Computed values

Q: What does PBEsol on HSE06 geometries give for molybdenum substituting for silicon in zincblende SiC (3C, charge +1, S=1/2, nearly D_2d-symmetric)?
A: The total spin population on the C atoms is 0.14 electrons, the total spin population on the Mo atoms is 0.70 electrons and the total spin population on the Si atoms is 0.16 electrons.

Task: estimate the r2SCAN on HSE06 geometries result for carbon substituting for oxygen next to tin substituting for hafnium in baddeleyite-type HfO2 (+1 charge state, spin-1/2, at the O site with 3 Hf neighbors at an average distance of 2.08 Å, near-C1 symmetry) (remark: this charge is never the stable one).
Answer: total spin population on the C atoms 0.68 electrons, total spin population on the Hf atoms 0.10 electrons, total spin population on the O atoms 0.22 electrons and total spin population on the Sn atoms -0.01 electrons

Q: What does PBEsol on HSE06 geometries give for Zn on C's site in C (Fd-3m) (charge -1, spin 1/2, about C3v symmetry) (remark: a mean over unlike nuclei or directions)?
A: The total spin population on the C atoms is 0.86 electrons and the total spin population on the Zn atoms is 0.14 electrons.